Computed values

Within DFT-PBEsol, In2BiSb [P-4m2] is found to have a ΔE_mix vs. F-43m InSb and F-43m InBi of 4.777 meV/atom.